TPSS gives chalcopyrite CuGaTe2 a calculated energy band gap of 0.47 eV. In experiments on it, the band gap is 1.24 eV (300 K, p-type).
PBEsol predicts that GeTaTi in Fmmm, #69 has a calculated energy band gap of 0.00 eV.
r2SCAN gives Bi2S3 in R-3c, #167 (+1.6% axial strain in the [0001] direction) a calculated energy band gap of 1.20 eV. In the lab, unstrained Bi2S3 (Pnma) shows a band gap of 1.27 eV.
vdW-DF3-opt2 gives CuV in Pmma, #51 a calculated energy band gap of 0.00 eV.
HSE06 predicts that GeVZr in P4/nmm, #129 has a calculated energy band gap of 0.00 eV.
HSE06 predicts that C2Ta2Zr in Immm, #71 has a calculated energy band gap of 0.00 eV.
B3PW91 gives Bi2O7Sn2 in C2/m, #12 a calculated energy band gap of 3.21 eV. When Bi2O7Sn2 (phase not stated) is measured, the optical gap is 2.75 eV (Tauc plot, hydrothermal powder, UV-vis diffuse reflectance).
HLE16 predicts that Li3GaI4 in I4/mmm has a calculated energy band gap of 2.67 eV.
r2SCAN gives Cd2AgAlTe4 in I-42m a calculated energy band gap of 1.38 eV.
mBJ predicts that AsInO4 in I41/a, #88 (lattice parameters set to BiAsO4 values) has a calculated energy band gap of 2.38 eV.
HSE06 gives Ni2GeO4 in Fd-3m (at 8 GPa) a calculated energy band gap of 3.95 eV.
HSE12s predicts that Mo4SeTe7 in Cm, #8 has a calculated energy band gap of 1.04 eV.
HSE12s predicts that FeRbSe2 in C2/c, #15 (+1.6% equibiaxial strain in (010)) has a calculated energy band gap of 2.36 eV.
HSE06 gives Os2PbTi in Fm-3m, #225 (remark: doubtful) a calculated energy band gap of 0.53 eV.
HSEsol gives BaAuAgSnGe in C2 a calculated energy band gap of 0.00 eV.
HSE06 gives ZrTiSi2 in Pmc21 a calculated energy band gap of 0.00 eV.
TASK gives CsInRuH6 in P312 a calculated energy band gap of 3.02 eV.
LDA predicts that Cs2F4O2Os in C2/m, #12 has a calculated energy band gap of 1.00 eV.
HSE06 gives LiSrP in P4/nmm a calculated energy band gap of 1.53 eV.
LDA gives As2Cl2SSe in Pm, #6 a calculated energy band gap of 1.06 eV.
TASK predicts that Ge2W in P6222, #180 (lattice parameters set to CrGe2 values) has a calculated energy band gap of 0.00 eV.
HSE06 gives NiO2Zn in Pmmm, #47 a calculated energy band gap of 3.19 eV.
HISS gives AgAuCaIn in F-43m, #216 a calculated energy band gap of 0.00 eV.
optB88-vdW predicts that AlRh in P213, #198 has a calculated energy band gap of 0.00 eV.